Compound; Space group; System; Functional; Remark; Result
Pt3NiAl2; C2/m; Ir substituting for Pt (next to 6 Al, 2 Ni and 4 Pt), 1 in 18; optB88-vdW; -; mean density of states in a window of roughly ±0.4 eV centred on E_F 0.449 states/eV per atom
Pb5S2SeSnTe3; Pm, No. 6; -; DFT (r2SCAN); -; "orientationally averaged effective hole mass (harmonic average) 0.126 m_e; enthalpy of mixing ΔH_mix from the Pm end members SnPb5SeTe5 and SnPb5SeS5 36.85 meV/atom"
BiScTe3; R3m, No. 160; free-standing 2D crystal, N = 2 layers; rVV10; doubtful; conduction band minimum below the vacuum level 5.7 eV
rocksalt AsSc(001) slab; -; film 8.1 angstroms in thickness; hybrid DFT (HSE06); -; mean density of states in a window of roughly ±0.2 eV centred on E_F 0.051 states/eV per atom
AlFeO6Sr2; P4/mmm, No. 123; -; r²SCAN+rVV10; doubtful; "mean density of states in a window of roughly ±0.4 eV centred on E_F 0.274 states/eV per atom; DOS spin polarization near E_F -34.33 %"
Cl3IPdRb2; Amm2, No. 38; -; DFT-PBEsol; -; electron effective mass 0.83 m_e
Mg6NSi2; Fm-3m, No. 225; -; DFT-PBEsol; -; lowest optical-branch frequency at the BZ center (negative for an imaginary mode) 49.19 1/cm
Ga5Mn2Ti; I4/mmm, No. 139; -; hybrid DFT (HSE06); doubtful: it includes the strain energy of another functional's geometry; enthalpy of formation -0.2 eV per atom